Calculated properties

We ran PBEsol on CaIn2Ir4Sn4 (001) (space group I-42m) (slab thickness = 4.8 Å) and found that its work function Φ is 4.57 eV. We ran HSE06 on CaLa5 (110) (space group P4/mmm) (slab thickness = 5.1 Å) and found that its calculated bandgap energy is 0.00 eV. When the (010) surface of Ta3Mo (space group P21/m) (9.2 Å film) is calculated with BEEF-vdW, the work function Φ is 4.88 eV. We ran PET-OMAD-S (machine-learned potential) on CaZnPH (space group R-3m) and found that its B0 is 63 GPa. We ran HSE06 on Sb substituting for Sn in Sc6AlSn (space group P4/mmm) (1 in 4) (remark: doubtful: it includes the strain energy of another functional's geometry) and found that its energy of substitution is -0.19 eV. We ran LDA on Sc6As5Se (010) (space group C2/m) (slab thickness = 11.5 Å) and found that its electronic density of states near the Fermi level (within about 0.2 eV) is 0.360 states/eV per atom. We ran PBEsol on a (100)-oriented slab of LaAu3Al3 (roughly 9 angstroms thick, using the ordered phase's crystallographic axes, outermost aluminum atoms replaced by thallium) and found that its mean distance to the closest neighbouring atom is 2.666 Å, its thickness between the outermost atoms is 7.920 Å and its nearest-neighbour separation between a substitutional atom and the host film is 2.795 Å. When the point defect Si_In (site 8 of 8) in Mg2In4Ga (space group P1) (1 in every 16 substituted) is calculated with PBEsol, the electronic density of states near the Fermi level (within about 0.4 eV) is 0.414 states/eV per atom.